Calculated properties

NaLi3Pa2Te6 [C2/m] by r²SCAN+rVV10 => E above hull 40 meV/atom, cohesion energy 3.98 eV/atom, crystal density 5.97 g/cm3, formation energy with SOC -1.079 eV/atom
Ag1 Ga5 [Cmmm] by r²SCAN => volume 18 Å3/atom
Sr2MgGa4Sn3 [P-4m2] by r²SCAN => dNN(Ga–Sn) 2.68 Å, dNN(Mg–Ga) 2.80 Å, dNN(Sr–Ga) 3.60 Å
Bi1 C2 Sb1 Sc4 [P-6m2] by r²SCAN => density of electronic states at εF 0.27 per eV per atom
KReCl6 [F-43m] by r²SCAN+rVV10 => real part of the dielectric function at 633 nm 4.6, imaginary part of the relative permittivity at 633 nm 0.58
Al1 Se8 W4 [F-43m] by HSE => magnitude of the largest W magnetic moment within atomic spheres 0.18 Bohr magnetons
Br8 Cd1 Na2 U1 [P2/m] by r²SCAN+U => m(U) 1.96 Bohr magnetons
Ti2VRh5 [Pbam] by r²SCAN => size of the V NMR quadrupolar coupling CQ 3.29 MHz, frequency of the uppermost V NQR line 0.677 MHz
PbCu2TeO6 [P1] by r²SCAN => dNN(Cu–O) 1.90 Å, dNN(Te–O) 1.91 Å, dNN(Pb–O) 2.33 Å
Rh1 Sc4 [I4/m] by r²SCAN => ρλ product along the least favorable axis 35.0 ×10⁻¹⁶ Ω m²
B2 MgAg by r²SCAN => plasma frequency ωp 8.63 eV, RMS Fermi velocity 13.8 ×10⁵ m/s, ρ0 × λ 9.25 ×10⁻¹⁶ Ω m²
Ag1 O3 Pd1 [Cmmm] by r²SCAN => Ag 4d orbital occupancy per atom 9.4, Ag 4d-band center vs. EF (occupied states) -3.79 eV, Pd 4d orbital occupancy per atom 7.9, Pd 4d-band center vs. EF (occupied states) -4.39 eV, O 2p orbital occupancy per atom 4.8, O 2p-band center vs. EF (occupied states) -4.14 eV
Fr2 S3 [Cmc2_1] by r²SCAN+rVV10 => average Fr Bader charge 0.81 e, average S Bader charge -0.54 e
Ca1 Cs1 F7 Zr1 [Cmcm] by r²SCAN => dNN(Zr–F) 2.03 Å, dNN(Ca–F) 2.27 Å, dNN(Cs–F) 3.05 Å
C10H11Cl5N2Re [P2_1/m] by r²SCAN+rVV10 => average N Bader charge -1.35 e, average H Bader charge 0.15 e, average Re Bader charge 1.88 e, average C Bader charge 0.20 e, average Cl Bader charge -0.58 e
TaIrSn [F-43m] by r²SCAN => average Ta Bader charge 1.50 e, average Ir Bader charge -1.91 e, average Sn Bader charge 0.40 e